Relaxed structures from a DFT study of S on C's site next to interstitial N in SiC (P63mc)

They can include metastable forms and reference structures, such as a clean host or a free molecule. Learned potentials proposed many of the starting structures, and made any amorphous part.

A periodic cell (C79NSSi80, charge +1), relaxed in HSE06:
161
Lattice="-6.1457 10.6446 0 7.6821 -2.6612 -10.0564 -12.2914 -5.3223 0" pbc="T T T"
Si 1.536 -2.66 -10.053
Si -4.62 -2.625 -10.052
Si -3.075 -0.007 -10.05
Si 0.004 0.004 -10.05
Si 3.075 -0.009 -10.055
Si -1.554 2.617 -10.05
Si -4.568 2.654 -10.05
Si -3.068 5.317 -10.053
Si 0.018 -5.312 -10.047
Si -3.056 -5.022 -9.955
Si -7.67 -2.689 -10.044
Si -1.513 -2.608 -10.05
Si -9.191 -0.103 -9.975
Si -6.131 -0.024 -10.049
Si 6.141 -0.001 -10.048
Si -7.457 2.531 -9.964
Si -0.064 5.188 -9.979
C -10.763 2.626 -8.296
C -6.141 -5.321 -8.176
C -7.668 -2.668 -8.16
C -4.607 -2.656 -8.166
C -1.534 -2.653 -8.165
C 1.535 -2.66 -8.17
C 4.606 -2.663 -8.183
C -6.139 -0.003 -8.162
C -3.073 -0.003 -8.163
C 0 0.007 -8.163
C 3.073 -0.002 -8.169
C -4.605 2.658 -8.164
C -1.548 2.655 -8.167
C 1.541 2.663 -8.173
C -6.143 5.325 -8.171
C -3.079 5.32 -8.169
C -3.067 -5.296 -8.143
C -9.185 -0.027 -8.124
C -7.665 2.656 -8.148
C -0.033 5.291 -8.126
Si -4.621 -6.25 -7.593
Si 4.612 -0.892 -7.555
Si -9.243 1.766 -7.576
Si 0.004 7.092 -7.572
Si -6.138 -3.554 -7.532
Si -3.072 -3.518 -7.504
Si 0.003 -3.544 -7.536
Si -7.662 -0.901 -7.51
Si -4.604 -0.886 -7.528
Si -1.534 -0.882 -7.531
Si 1.535 -0.888 -7.54
Si -6.123 1.761 -7.508
Si -3.07 1.768 -7.529
Si -0.002 1.789 -7.549
Si 3.078 1.775 -7.547
Si -7.668 4.446 -7.535
Si -4.607 4.435 -7.535
Si -1.558 4.426 -7.519
Si 1.534 4.438 -7.542
Si -3.073 7.097 -7.543
C -7.677 -6.206 -5.668
C -9.218 -3.536 -5.654
C -10.751 -0.845 -5.667
C -12.295 1.79 -5.671
C -9.22 1.791 -5.675
C 0 1.817 -5.666
C -10.756 4.427 -5.688
C -7.681 4.438 -5.654
C -3.077 7.104 -5.654
C -6.139 -3.546 -5.643
C -3.072 -3.544 -5.633
C -7.671 -0.886 -5.629
C -4.606 -0.886 -5.643
C -1.535 -0.894 -5.639
C 1.528 -0.888 -5.641
C -6.141 1.773 -5.633
C -3.069 1.776 -5.641
C -4.61 4.435 -5.646
C -1.548 4.452 -5.645
C -6.146 7.089 -5.649
Si -10.747 -2.6 -5.082
Si -0.012 0.038 -5.066
Si 3.082 -0.003 -5.07
Si -6.138 -5.326 -5.046
Si -7.674 -2.658 -5.023
Si -4.605 -2.657 -5.014
Si -1.526 -2.674 -5.013
Si -9.208 0.026 -5.04
Si -6.136 -0.001 -5.013
Si -3.068 -0.001 -5.022
Si -10.759 2.665 -5.044
Si -7.685 2.665 -5.033
Si -4.603 2.663 -5.016
Si -1.544 2.693 -5.03
Si -9.228 5.312 -5.042
Si -6.144 5.318 -5.021
Si -3.077 5.332 -5.027
Si -0.006 5.347 -5.044
Si -4.617 7.974 -5.024
Si -1.54 7.991 -5.039
C -9.219 -5.315 -3.176
C -10.702 -2.496 -3.195
C -12.292 0.042 -3.154
C -9.196 0.055 -3.151
C -0.021 0.391 -3.236
C -10.766 2.666 -3.154
C -1.572 2.774 -3.153
C -12.292 5.324 -3.154
C -9.246 5.286 -3.157
C -7.672 -2.651 -3.131
C -4.593 -2.657 -3.131
C -6.136 0.003 -3.133
C -3.056 -0.002 -3.144
C -13.846 2.684 -3.145
C -7.682 2.669 -3.147
C -4.605 2.66 -3.134
C -6.147 5.3 -3.134
C -3.069 5.33 -3.146
C -7.703 7.892 -3.138
C -4.594 7.902 -3.142
Si -10.689 -4.258 -2.831
Si -7.67 -4.432 -2.529
Si -6.126 -1.77 -2.508
Si -3.037 -1.782 -2.497
Si -12.297 -1.716 -2.535
Si -9.174 -1.694 -2.53
Si -13.835 0.907 -2.522
Si -10.752 0.908 -2.522
Si -7.664 0.911 -2.514
Si -4.6 0.883 -2.51
Si -1.608 1.033 -2.549
Si -15.403 3.545 -2.514
Si -9.231 3.53 -2.517
Si -6.145 3.535 -2.51
Si -12.298 3.552 -2.521
Si -3.089 3.587 -2.508
Si -7.719 6.133 -2.512
Si -10.753 6.206 -2.518
Si -4.587 6.155 -2.506
Si -6.148 8.473 -2.33
N 0.038 -0.542 -2.166
C -1.601 0.928 -0.662
S -10.714 -4.363 -0.646
C -6.138 -1.776 -0.619
C -12.301 -1.737 -0.629
C -9.18 -1.717 -0.628
C -13.833 0.887 -0.626
C -10.755 0.889 -0.624
C -7.667 0.903 -0.622
C -4.619 0.879 -0.623
C -15.374 3.515 -0.612
C -12.292 3.545 -0.622
C -9.23 3.52 -0.623
C -6.141 3.532 -0.62
C -3.067 3.541 -0.618
C -7.715 6.122 -0.621
C -13.789 6.208 -0.627
C -10.742 6.203 -0.626
C -4.583 6.151 -0.614
C -9.199 8.852 -0.607
C -6.172 8.535 -0.457
Si -0.213 -0.26 -0.304
Si -3.094 -0.002 -0.006
Si -6.144 5.297 0.001

A periodic cell (C79NSSi80, charge -1), relaxed in HSE06:
161
Lattice="-6.1457 10.6446 0 7.6821 -2.6612 -10.0564 -12.2914 -5.3223 0" pbc="T T T"
Si 0.004 -5.338 -10.051
Si -7.686 2.649 -10.055
Si 3.051 5.314 -10.053
Si -3.072 0.158 -9.996
Si 1.532 2.652 -10.047
Si -0.01 5.305 -10.045
Si -3.068 5.627 -9.974
Si -4.669 2.457 -9.894
Si -1.484 2.461 -9.888
N -3.078 1.887 -9.434
C -6.149 -5.326 -8.181
C -3.072 -5.32 -8.18
C -7.679 -2.668 -8.176
C -4.62 -2.672 -8.179
C -1.523 -2.667 -8.175
C 1.538 -2.66 -8.169
C 4.605 -2.659 -8.175
C -9.228 -0.006 -8.167
C -6.166 -0.006 -8.177
C 0.012 -0.004 -8.16
C 3.075 -0.002 -8.172
C -10.768 2.666 -8.18
C -7.726 2.651 -8.172
C 1.572 2.653 -8.158
C -6.153 5.34 -8.174
C 0.008 5.343 -8.165
C -3.068 -0.11 -8.083
C -3.072 5.323 -8.15
C -4.777 2.704 -8.017
C -1.374 2.703 -8.009
Si -3.074 1.781 -7.662
Si -4.608 -6.208 -7.563
Si -6.146 -3.551 -7.564
Si -3.068 -3.538 -7.566
Si 4.604 -0.887 -7.555
Si -7.681 4.428 -7.561
Si -0.008 -3.546 -7.545
Si -7.687 -0.894 -7.543
Si -4.614 -0.894 -7.548
Si -1.536 -0.905 -7.521
Si 1.536 -0.887 -7.535
Si -9.243 1.77 -7.546
Si -6.215 1.762 -7.49
Si 0.065 1.764 -7.473
Si 3.09 1.771 -7.538
Si -4.653 4.44 -7.513
Si -1.497 4.442 -7.506
Si 1.534 4.428 -7.535
Si -3.078 7.109 -7.521
Si 0 7.105 -7.545
C -7.696 -6.218 -5.673
C -6.149 -3.546 -5.674
C -3.071 -3.541 -5.675
C -4.626 -0.86 -5.67
C -12.296 1.778 -5.656
C -9.23 1.771 -5.655
C -3.07 1.784 -5.667
C -10.755 4.434 -5.675
C -7.669 4.425 -5.675
C -9.213 -3.553 -5.643
C -10.762 -0.891 -5.642
C -7.693 -0.894 -5.647
C -1.523 -0.891 -5.627
C 1.541 -0.893 -5.642
C -6.17 1.753 -5.621
C 0.027 1.755 -5.597
C -4.611 4.449 -5.629
C -1.538 4.453 -5.624
C -6.151 7.095 -5.649
C -3.084 7.096 -5.649
Si -6.165 -5.333 -5.087
Si -4.611 -2.616 -5.11
Si -3.072 0.027 -5.059
Si -9.197 5.315 -5.091
Si -10.746 -2.664 -5.007
Si -7.68 -2.665 -5.027
Si -1.538 -2.659 -5.026
Si -12.293 0.006 -5.015
Si -9.226 -0.001 -5.023
Si -6.156 -0.003 -5.022
Si 0.007 -0.011 -5.003
Si 3.073 -0.003 -5.025
Si -10.759 2.661 -5.032
Si -7.684 2.652 -5.036
Si -4.601 2.65 -5.049
Si -1.543 2.655 -5.041
Si -6.147 5.323 -5.022
Si -3.077 5.323 -5.014
Si -4.617 7.981 -5.024
Si -1.547 7.977 -5.043
C -4.609 -2.599 -3.248
C -3.071 0.013 -3.156
C -13.851 2.651 -3.178
C -10.758 2.666 -3.153
C -7.672 2.659 -3.173
C -4.61 2.664 -3.15
C -12.311 5.309 -3.208
C -9.203 5.312 -3.21
C -9.214 -5.327 -3.139
C -10.744 -2.659 -3.128
C -7.676 -2.666 -3.134
C -12.288 0.008 -3.136
C -9.219 0.004 -3.139
C -6.146 0.005 -3.141
C 0.004 -0.008 -3.123
C -1.529 2.668 -3.144
C -6.159 5.322 -3.136
C -3.082 5.322 -3.135
C -7.691 7.976 -3.133
C -4.621 7.977 -3.141
Si -10.756 6.244 -2.889
Si -10.75 -4.437 -2.506
Si -7.675 -4.444 -2.496
Si -12.286 -1.767 -2.511
Si -9.212 -1.769 -2.502
Si -6.145 -1.759 -2.532
Si -3.07 -1.751 -2.54
Si -13.834 0.883 -2.514
Si -10.753 0.9 -2.483
Si -7.682 0.894 -2.517
Si -4.606 0.896 -2.522
Si -1.532 0.897 -2.521
Si -15.374 3.539 -2.515
Si -12.318 3.525 -2.538
Si -9.2 3.531 -2.536
Si -6.144 3.543 -2.517
Si -3.072 3.544 -2.518
Si -7.694 6.201 -2.492
Si -4.619 6.204 -2.507
Si -6.152 8.864 -2.503
S -10.752 6.411 -0.817
C -12.431 3.445 -0.707
C -9.086 3.455 -0.705
C -10.754 -4.437 -0.62
C -12.279 -1.764 -0.623
C -9.206 -1.774 -0.618
C -6.165 -1.723 -0.629
C -13.852 0.85 -0.627
C -10.751 0.919 -0.61
C -7.673 0.876 -0.627
C -4.605 0.894 -0.624
C -1.519 0.911 -0.629
C -15.403 3.536 -0.627
C -6.119 3.543 -0.623
C -3.067 3.538 -0.626
C -13.806 6.182 -0.602
C -7.71 6.184 -0.596
C -4.619 6.203 -0.618
C -9.19 8.937 -0.631
C -6.164 8.862 -0.617
Si -10.748 -2.657 -0.007
Si -13.812 -2.644 -0.009
Si -12.274 0.023 -0.009
Si -9.232 0.02 -0.003
Si -6.16 0.035 0
Si 0 -0.002 -0.005
Si -3.046 0.053 -0.004
Si -13.886 2.613 -0.017
Si -7.638 2.629 -0.007
Si -4.598 2.666 -0.002
Si -3.083 5.305 -0.004

A periodic cell (C79NSSi80, charge +1), relaxed in DD-r2SCAN (15.1% exact exchange):
161
Lattice="-6.1389 10.6329 0 7.6736 -2.6582 -10.0476 -12.2778 -5.3164 0" pbc="T T T"
Si 0.016 -5.307 -10.039
Si 1.533 -2.658 -10.045
Si -4.616 -2.623 -10.044
Si -1.513 -2.607 -10.041
Si -9.185 -0.103 -9.967
Si -6.125 -0.025 -10.04
Si -3.073 -0.007 -10.042
Si 0.002 0.003 -10.042
Si 6.131 -0.002 -10.039
Si -7.451 2.528 -9.956
Si -4.565 2.65 -10.042
Si -1.553 2.614 -10.042
Si 4.614 2.63 -10.036
Si -0.064 5.182 -9.971
Si -3.066 5.31 -10.044
Si -3.055 -5.019 -9.947
C -10.753 2.623 -8.284
C -6.136 -5.316 -8.169
C -7.661 -2.665 -8.154
C -4.603 -2.654 -8.16
C -1.534 -2.651 -8.158
C 1.531 -2.658 -8.164
C 4.599 -2.661 -8.176
C -6.134 -0.004 -8.156
C -3.071 -0.003 -8.157
C -0.002 0.006 -8.157
C 3.068 -0.003 -8.163
C -4.602 2.654 -8.158
C -1.549 2.652 -8.161
C 1.538 2.659 -8.167
C -6.138 5.318 -8.164
C -3.077 5.314 -8.162
C -3.066 -5.29 -8.137
C -9.178 -0.028 -8.119
C -7.658 2.652 -8.142
C -0.035 5.284 -8.12
Si -4.617 -6.244 -7.586
Si -9.235 1.763 -7.569
Si 0.002 7.083 -7.565
Si -6.133 -3.55 -7.526
Si -3.071 -3.515 -7.498
Si 0.002 -3.54 -7.53
Si -7.656 -0.901 -7.504
Si -4.6 -0.886 -7.522
Si -1.534 -0.882 -7.525
Si 1.531 -0.888 -7.534
Si 4.605 -0.892 -7.549
Si -6.118 1.758 -7.502
Si -3.068 1.766 -7.523
Si -0.004 1.786 -7.543
Si 3.073 1.772 -7.542
Si -7.661 4.44 -7.529
Si -4.603 4.429 -7.528
Si -1.558 4.421 -7.513
Si 1.531 4.432 -7.536
Si -3.072 7.089 -7.537
C -7.671 -6.2 -5.663
C -9.209 -3.533 -5.651
C -10.741 -0.845 -5.662
C -12.283 1.787 -5.665
C -9.212 1.788 -5.67
C -0.001 1.815 -5.663
C -10.746 4.421 -5.682
C -7.674 4.432 -5.65
C -6.134 -3.543 -5.639
C -3.07 -3.541 -5.629
C -7.664 -0.886 -5.625
C -4.602 -0.886 -5.638
C -1.535 -0.893 -5.635
C 1.524 -0.887 -5.638
C -6.136 1.771 -5.629
C -3.067 1.773 -5.636
C -4.607 4.429 -5.641
C -1.548 4.447 -5.641
C -6.141 7.081 -5.644
C -3.076 7.096 -5.65
Si -10.737 -2.598 -5.078
Si -0.014 0.038 -5.063
Si 3.077 -0.004 -5.066
Si -6.134 -5.32 -5.042
Si -7.667 -2.656 -5.019
Si -4.601 -2.654 -5.01
Si -1.526 -2.671 -5.008
Si -9.2 0.025 -5.035
Si -6.132 -0.002 -5.009
Si -3.066 -0.001 -5.018
Si -10.748 2.661 -5.04
Si -7.678 2.661 -5.029
Si -4.6 2.66 -5.012
Si -1.544 2.69 -5.026
Si -9.219 5.306 -5.037
Si -6.139 5.311 -5.017
Si -3.075 5.326 -5.023
Si -0.008 5.341 -5.039
Si -4.614 7.965 -5.019
Si -1.54 7.981 -5.034
C -9.212 -5.309 -3.174
C -10.692 -2.497 -3.193
C -12.28 0.041 -3.151
C -0.022 0.393 -3.237
C -10.756 2.663 -3.152
C -1.572 2.77 -3.151
C -12.281 5.317 -3.152
C -9.237 5.28 -3.154
C -4.59 -2.655 -3.129
C -7.666 -2.649 -3.129
C -6.131 0.002 -3.131
C -3.054 -0.002 -3.142
C -9.188 0.053 -3.148
C -13.833 2.68 -3.143
C -7.675 2.665 -3.145
C -4.602 2.656 -3.132
C -6.142 5.293 -3.132
C -3.068 5.323 -3.144
C -7.695 7.882 -3.136
C -4.591 7.894 -3.139
Si -10.68 -4.255 -2.828
Si -7.663 -4.427 -2.527
Si -6.121 -1.769 -2.506
Si -3.036 -1.781 -2.495
Si -12.285 -1.715 -2.533
Si -9.167 -1.694 -2.528
Si -13.821 0.906 -2.52
Si -10.742 0.906 -2.52
Si -7.658 0.908 -2.513
Si -4.597 0.881 -2.508
Si -1.606 1.03 -2.549
Si -15.387 3.54 -2.513
Si -12.286 3.547 -2.519
Si -9.223 3.526 -2.515
Si -6.14 3.53 -2.508
Si -3.087 3.582 -2.507
Si -7.712 6.125 -2.51
Si -4.584 6.148 -2.505
Si -10.743 6.198 -2.516
Si -6.144 8.465 -2.33
N 0.03 -0.543 -2.165
C -1.601 0.927 -0.663
S -10.704 -4.36 -0.646
C -6.133 -1.775 -0.619
C -12.289 -1.736 -0.628
C -9.173 -1.717 -0.627
C -13.819 0.885 -0.625
C -10.745 0.888 -0.624
C -7.661 0.901 -0.622
C -4.616 0.877 -0.623
C -15.358 3.511 -0.611
C -12.28 3.54 -0.622
C -9.221 3.516 -0.623
C -6.136 3.527 -0.62
C -3.066 3.536 -0.618
C -7.708 6.115 -0.62
C -4.58 6.143 -0.614
C -13.777 6.199 -0.626
C -10.733 6.195 -0.625
C -9.191 8.841 -0.607
C -6.168 8.526 -0.459
Si -0.214 -0.259 -0.308
Si -3.092 -0.003 -0.006
Si -4.604 2.648 0.001
Si -6.139 5.289 0

A periodic cell (C79NSSi80, charge -1), relaxed in DD-r2SCAN (15.1% exact exchange):
161
Lattice="-6.1389 10.6329 0 7.6736 -2.6582 -10.0476 -12.2778 -5.3164 0" pbc="T T T"
Si 0.004 -5.331 -10.04
Si 1.521 -2.622 -10.046
Si -3.068 0.16 -9.985
Si -7.677 2.648 -10.045
Si 1.531 2.651 -10.037
Si -0.009 5.3 -10.034
Si 3.049 5.31 -10.043
Si -3.064 5.62 -9.964
Si -4.66 2.455 -9.883
Si -1.486 2.458 -9.878
N -3.073 1.881 -9.423
C -6.141 -5.319 -8.173
C -3.068 -5.313 -8.172
C -7.67 -2.663 -8.167
C -4.614 -2.669 -8.171
C -1.52 -2.664 -8.166
C 1.537 -2.655 -8.161
C 4.601 -2.654 -8.166
C -9.217 -0.004 -8.159
C -6.157 -0.005 -8.169
C 0.012 -0.003 -8.152
C 3.073 0 -8.163
C -7.716 2.65 -8.163
C -10.755 2.664 -8.171
C 1.571 2.652 -8.15
C -6.145 5.336 -8.165
C 0.009 5.338 -8.156
C -3.064 -0.111 -8.074
C -3.068 5.319 -8.142
C -4.771 2.703 -8.01
C -1.371 2.702 -8.003
Si -3.07 1.779 -7.656
Si -4.603 -6.2 -7.554
Si -6.138 -3.545 -7.556
Si -3.065 -3.534 -7.558
Si -7.673 4.425 -7.552
Si -0.007 -3.541 -7.537
Si -7.677 -0.892 -7.535
Si -4.607 -0.893 -7.539
Si -1.534 -0.904 -7.513
Si 1.535 -0.884 -7.527
Si 4.6 -0.884 -7.547
Si -9.232 1.77 -7.538
Si -6.206 1.763 -7.483
Si 0.064 1.765 -7.466
Si 3.087 1.771 -7.53
Si -4.647 4.435 -7.505
Si -1.494 4.437 -7.498
Si 1.534 4.424 -7.527
Si -3.074 7.103 -7.513
Si 0.001 7.098 -7.537
C -7.686 -6.209 -5.666
C -6.141 -3.541 -5.668
C -3.067 -3.536 -5.669
C -4.62 -0.859 -5.663
C -3.066 1.783 -5.658
C -10.743 4.431 -5.669
C -7.66 4.422 -5.668
C -9.202 -3.548 -5.637
C -10.749 -0.889 -5.636
C -7.683 -0.892 -5.641
C -1.521 -0.889 -5.621
C 1.54 -0.891 -5.636
C -12.281 1.777 -5.65
C -9.218 1.771 -5.649
C -6.162 1.753 -5.615
C 0.027 1.755 -5.592
C -4.605 4.445 -5.623
C -1.536 4.449 -5.618
C -6.143 7.089 -5.643
C -3.08 7.089 -5.643
Si -6.158 -5.325 -5.081
Si -4.605 -2.612 -5.102
Si -3.068 0.028 -5.052
Si -9.187 5.31 -5.084
Si -9.208 -5.318 -5.019
Si -10.734 -2.66 -5.002
Si -7.671 -2.661 -5.022
Si -1.535 -2.655 -5.02
Si -12.278 0.007 -5.01
Si -9.214 0 -5.017
Si -6.148 -0.002 -5.017
Si 0.008 -0.009 -4.998
Si -7.674 2.65 -5.03
Si -4.595 2.648 -5.042
Si -10.746 2.659 -5.026
Si -1.541 2.653 -5.035
Si -6.139 5.318 -5.017
Si -3.073 5.319 -5.009
Si -4.611 7.973 -5.018
Si -1.545 7.969 -5.036
C -4.603 -2.597 -3.242
C -3.067 0.014 -3.151
C -13.835 2.649 -3.174
C -7.663 2.657 -3.169
C -12.296 5.305 -3.204
C -9.193 5.307 -3.205
C -9.203 -5.319 -3.135
C -10.732 -2.655 -3.125
C -7.666 -2.661 -3.131
C -12.274 0.009 -3.132
C -9.207 0.004 -3.135
C -6.138 0.006 -3.137
C 0.005 -0.006 -3.12
C -10.745 2.664 -3.149
C -4.604 2.662 -3.145
C -1.527 2.666 -3.14
C -6.151 5.317 -3.133
C -3.078 5.317 -3.132
C -7.681 7.969 -3.129
C -4.616 7.97 -3.138
Si -10.743 6.238 -2.88
Si -10.737 -4.43 -2.502
Si -7.666 -4.438 -2.493
Si -12.272 -1.764 -2.507
Si -9.201 -1.766 -2.499
Si -6.138 -1.755 -2.529
Si -3.066 -1.748 -2.537
Si -13.818 0.883 -2.511
Si -10.741 0.9 -2.48
Si -7.672 0.893 -2.513
Si -4.6 0.896 -2.518
Si -1.53 0.897 -2.517
Si -15.356 3.536 -2.512
Si -12.303 3.522 -2.534
Si -9.188 3.528 -2.532
Si -6.136 3.541 -2.514
Si -3.068 3.541 -2.514
Si -7.684 6.195 -2.489
Si -4.613 6.198 -2.503
Si -6.145 8.856 -2.5
S -10.74 6.404 -0.812
C -12.417 3.443 -0.706
C -9.074 3.453 -0.704
C -10.741 -4.431 -0.619
C -12.266 -1.761 -0.622
C -9.195 -1.771 -0.616
C -6.156 -1.72 -0.627
C -13.836 0.851 -0.625
C -10.739 0.917 -0.609
C -7.664 0.876 -0.626
C -4.599 0.895 -0.622
C -1.517 0.91 -0.627
C -15.385 3.533 -0.625
C -6.111 3.54 -0.621
C -3.063 3.536 -0.624
C -13.791 6.176 -0.601
C -7.7 6.178 -0.595
C -4.612 6.197 -0.617
C -9.181 8.927 -0.628
C -6.156 8.854 -0.615
Si -10.736 -2.653 -0.006
Si -13.797 -2.641 -0.007
Si -12.26 0.023 -0.007
Si -9.221 0.021 -0.002
Si 0.001 -0.001 -0.004
Si -3.043 0.054 -0.003
Si -13.869 2.612 -0.016
Si -7.63 2.628 -0.007
Si -4.592 2.665 -0.001
Si -3.078 5.301 -0.003

A periodic cell (C79NSSi80, charge +1), relaxed in r2SCAN:
161
Lattice="-6.1558 10.6621 0 7.6947 -2.6655 -10.0771 -12.3115 -5.3311 0" pbc="T T T"
Si 0.016 -5.321 -10.068
Si 1.537 -2.665 -10.074
Si -4.629 -2.63 -10.073
Si -1.518 -2.614 -10.07
Si -6.142 -0.024 -10.07
Si -3.081 -0.007 -10.071
Si 0.002 0.003 -10.071
Si 6.148 -0.002 -10.068
Si -1.558 2.621 -10.071
Si 4.627 2.637 -10.065
Si -4.578 2.657 -10.071
Si -3.075 5.325 -10.073
Si -3.063 -5.034 -9.977
Si -9.21 -0.104 -9.996
Si -7.472 2.535 -9.985
Si -0.064 5.197 -10
C -10.783 2.63 -8.307
C -6.153 -5.331 -8.193
C -3.074 -5.305 -8.161
C -7.682 -2.673 -8.178
C -4.616 -2.661 -8.184
C -1.538 -2.658 -8.182
C 1.535 -2.666 -8.188
C 4.612 -2.668 -8.2
C -6.151 -0.004 -8.179
C -3.079 -0.003 -8.181
C -0.002 0.006 -8.181
C 3.077 -0.003 -8.187
C -7.679 2.659 -8.166
C -4.614 2.662 -8.182
C -1.553 2.659 -8.185
C 1.542 2.666 -8.191
C -6.154 5.333 -8.188
C -3.086 5.328 -8.186
C -9.203 -0.028 -8.143
C -0.035 5.299 -8.144
Si -4.63 -6.26 -7.608
Si 0.002 -3.55 -7.552
Si 1.535 -0.891 -7.557
Si 4.618 -0.894 -7.571
Si -9.26 1.768 -7.591
Si -0.004 1.791 -7.566
Si 3.081 1.777 -7.564
Si -4.616 4.441 -7.551
Si 1.535 4.444 -7.557
Si -7.683 4.452 -7.551
Si -3.08 7.108 -7.559
Si 0.001 7.103 -7.587
Si -6.15 -3.56 -7.549
Si -3.079 -3.524 -7.521
Si -7.677 -0.903 -7.526
Si -4.613 -0.888 -7.544
Si -1.538 -0.884 -7.547
Si -6.135 1.763 -7.524
Si -3.076 1.771 -7.545
Si -1.562 4.433 -7.535
C -7.692 -6.217 -5.68
C -6.151 -3.553 -5.656
C -9.235 -3.542 -5.668
C -4.615 -0.888 -5.655
C -1.539 -0.895 -5.651
C 1.529 -0.89 -5.655
C -10.771 -0.848 -5.679
C -12.317 1.792 -5.682
C -9.237 1.792 -5.686
C -3.076 1.778 -5.653
C -0.001 1.82 -5.68
C -10.775 4.434 -5.698
C -7.696 4.444 -5.667
C -4.62 4.442 -5.658
C -1.552 4.459 -5.658
C -6.158 7.1 -5.661
C -3.084 7.115 -5.666
C -3.078 -3.551 -5.646
C -7.685 -0.888 -5.642
C -6.153 1.776 -5.646
Si -6.151 -5.335 -5.056
Si -10.766 -2.605 -5.093
Si -0.013 0.038 -5.078
Si 3.085 -0.003 -5.081
Si -10.778 2.669 -5.055
Si -9.245 5.321 -5.052
Si -0.008 5.355 -5.054
Si -7.688 -2.663 -5.034
Si -4.614 -2.662 -5.024
Si -1.53 -2.679 -5.023
Si -9.225 0.025 -5.05
Si -6.148 -0.002 -5.024
Si -3.075 -0.001 -5.033
Si -7.699 2.668 -5.043
Si -4.612 2.667 -5.027
Si -1.548 2.697 -5.041
Si -6.156 5.325 -5.032
Si -3.084 5.34 -5.037
Si -4.627 7.987 -5.034
Si -1.544 8.003 -5.049
C -9.237 -5.324 -3.184
C -10.722 -2.502 -3.203
C -12.314 0.042 -3.161
C -3.062 -0.002 -3.152
C -9.213 0.053 -3.158
C -0.022 0.394 -3.246
C -13.871 2.687 -3.152
C -10.786 2.67 -3.161
C -7.696 2.672 -3.154
C -1.576 2.778 -3.161
C -12.315 5.332 -3.161
C -9.262 5.294 -3.164
C -3.076 5.338 -3.153
C -7.687 -2.656 -3.139
C -4.603 -2.662 -3.139
C -6.148 0.002 -3.141
C -4.614 2.663 -3.141
C -6.159 5.308 -3.141
C -7.717 7.904 -3.146
C -4.604 7.915 -3.149
Si -10.708 -4.265 -2.838
Si -1.611 1.034 -2.556
Si -7.684 -4.439 -2.534
Si -6.138 -1.774 -2.513
Si -3.044 -1.786 -2.502
Si -12.319 -1.719 -2.541
Si -9.192 -1.699 -2.535
Si -13.859 0.908 -2.527
Si -10.772 0.909 -2.527
Si -7.679 0.911 -2.52
Si -4.61 0.884 -2.516
Si -15.429 3.55 -2.52
Si -9.248 3.535 -2.522
Si -6.157 3.54 -2.516
Si -12.32 3.557 -2.526
Si -3.096 3.592 -2.514
Si -7.734 6.142 -2.518
Si -10.773 6.215 -2.524
Si -4.596 6.165 -2.512
Si -6.161 8.485 -2.338
N 0.029 -0.547 -2.173
C -1.606 0.929 -0.665
S -10.734 -4.372 -0.649
C -6.15 -1.779 -0.621
C -12.323 -1.74 -0.63
C -9.198 -1.721 -0.63
C -13.857 0.888 -0.627
C -10.774 0.891 -0.626
C -7.682 0.903 -0.624
C -4.628 0.88 -0.625
C -15.401 3.52 -0.613
C -12.314 3.55 -0.624
C -9.246 3.525 -0.625
C -6.153 3.537 -0.622
C -3.074 3.546 -0.62
C -7.73 6.132 -0.622
C -13.814 6.217 -0.628
C -10.763 6.212 -0.627
C -4.593 6.16 -0.616
C -9.217 8.865 -0.609
C -6.185 8.548 -0.46
Si -0.215 -0.259 -0.306
Si -3.101 -0.003 -0.006
Si -4.616 2.656 0.001
Si -6.156 5.303 0.001
